Simulation summary

AsSF [P212121] by r2SCAN+rVV10 => calculated band gap 2.59 eV
(010) VB4 surface [No. 71] by r2SCAN => work function 5.39 eV
Sc5PS4 [I4/m], spin-orbit: if heavy by r2SCAN => resistivity at 300 K of a square wire 8 nm wide in r2SCAN, with any correction for spin-orbit coupling 29.8 μΩ cm
LiHf4S7 [No. 160] by r2SCAN+rVV10 => spin polarisation of the current, negative for the minority spin 0.00 %, root-mean-square Fermi velocity 6.47 10⁵ m/s, lowest plasma frequency of any direction 0.07 eV, resistivity times mean free path 27.5 10⁻¹⁶ Ω m², resistivity times mean free path, along the best axis 18.3 10⁻¹⁶ Ω m², plasma frequency along a 4.25 eV
RbBaSr3MgSbTe4 [P4/nmm], temperature: 300 by Boltzmann equation in r2SCAN => mean lattice thermal conductivity at 300 K by the Boltzmann equation in r2SCAN 3.03 W/(m K), lattice thermal conductivity in r2SCAN at 300 K in the worst direction 1.07 W/(m K), ratio of the lattice thermal conductivity in r2SCAN at 300 K in the best direction to that in the worst 3.8, mean width of the phonons, as a share of their frequency, in r2SCAN at 300 K 1.6 %, share of the lattice thermal conductivity that is tunnelling between modes at 300 K by the Boltzmann equation in r2SCAN 6.37 %
MoOsB4 [Pmma] by r2SCAN => bulk modulus 327 GPa
(113) TaNbZn4Ga2 surface [No. 123] by r2SCAN => work function 4.38 eV
Sr3NdGe4O12 [P4/mmm] by r2SCAN+rVV10 => shear modulus 123 GPa, Young's modulus 304 GPa
OsBe2 [No. 139] by r2SCAN => shear modulus 47.4 GPa, Young's modulus 132 GPa
Ti5RhSb3 [No. 193] by PBEsol => shear modulus 51 GPa, Young's modulus 136 GPa
(110) Sc2ReRu surface [No. 225] by r2SCAN => work function 3.37 eV
PtSi3P4 [I-42m] by r2SCAN => calculated least direct gap 0.83 eV
LaTiSiO4N [No. 9] by r2SCAN+rVV10 => energy of formation -3.10 eV/atom
Na4CdP2 [No. 24] by r2SCAN+rVV10 => calculated band gap 0.91 eV
Ca2BiScGe2O9 [No. 14] by r2SCAN => volume 14.0 Å³/atom
MgNb5Sb2 [No. 115] by r2SCAN+rVV10 => calculated band gap 0.00 eV
Mg3ZnSi3As6Te [No. 146] by r2SCANh => calculated least direct gap 2.27 eV, calculated band gap with spin-orbit coupling 2.14 eV, density 3.97 g/cm³, energy above competing phases 51 meV/atom
Fe2CoNi [No. 225] by r2SCAN => density 8.29 g/cm³, energy above competing phases 90 meV/atom, cohesive energy 4.75 eV/atom, states at Fermi level 1.29 per eV per atom
YNi4In3O14 [No. 166], temperature: 300, mass of: In, mass: 204.4 by Boltzmann equation in r2SCAN+U, with In's mass set to 204.4 => mean lattice thermal conductivity at 300 K by the Boltzmann equation in r2SCAN+U, with one element's mass changed 4.05 W/(m K), lattice thermal conductivity in its best direction at 300 K by the Boltzmann equation in r2SCAN+U, with one element's mass changed 4.57 W/(m K), lattice thermal conductivity in its worst direction at 300 K by the Boltzmann equation in r2SCAN+U, with one element's mass changed 3.79 W/(m K), ratio of the best direction's lattice thermal conductivity to the worst's at 300 K by the Boltzmann equation in r2SCAN+U, with one element's mass changed 1.20, mean lattice thermal conductivity with one isotope of each element at 300 K by the Boltzmann equation in r2SCAN+U, with one element's mass changed 4.07 W/(m K), mean width of the phonons, as a share of their frequency, at 300 K by the Boltzmann equation in r2SCAN+U, with one element's mass changed 1.95 %
Sr9Y2O12 [No. 164] by G0W0 from r2SCAN => calculated least direct gap by G0W0, before the exciton 5.77 eV
Zn2Mo5Te12 [No. 42] by r2SCAN+rVV10 => energy of formation -0.31 eV/atom
wurtzite LaN [No. 186] by r2SCAN => net moment 0.00 μB/atom
MnCoSi3 [No. 60] by r2SCAN => bulk modulus 199 GPa
Be2Al2O5 [No. 20] by r2SCAN => electronic permittivity by r2SCAN 3.00